DFT results

* titanium niobium carbide (TiNb₅C₄) in No. 12: DFT (r2SCAN) unscreened plasma energy of free electrons 3.08 eV, least unscreened plasma energy over polarisations 2.27 eV, lowest plasmon 22.51 eV, sunlight absorbed by an opaque piece 46 %, daylight through a 10 nm film 22 %, width of hyperbolic range 0.00 eV
* calcium platinum silicide (CaPtSi₂) in No. 63: DFT (r2SCAN) interband ε2 (3 eV) 12, interband ε2 (5 eV) 9.8
* Au5Ga4 in I4/m: DFT (r2SCAN) absorption of a small sphere in water (400 to 700 nm) 15 μm²/μm³, absorption of a small sphere in water (700 to 1350 nm) 3.8 μm²/μm³
* ScIrO4 in P21/c: DFT (r2SCAN) bulk modulus 193 GPa
* MgTi₄Rh₅ intermetallic in No. 123: DFT (r2SCAN) absorption of a small sphere in water (400 to 700 nm) 10 μm²/μm³, absorption of a small sphere in water (700 to 1350 nm) 6.8 μm²/μm³
* bismuth rhodium oxide (BiRhO₃) in No. 12: r2SCAN+SOC valence spin splitting 0.00 meV, valence spin splitting coefficient α 0.00 eV Å, conduction spin splitting 0.00 meV, conduction spin splitting coefficient α 0.00 eV Å
* lithium silver indium telluride (LiAgIn₂Te₄) in No. 121: hybrid DFT (HSE06) computed band gap 1.27 eV
* Ti2Pd2SnGe in Pm: DFT (r2SCAN) electron mass (along b) 1.1 m_e, electron mass (at 6° from [101]) 1.1 m_e, electron mass (at 6° from [10−1]) 1.1 m_e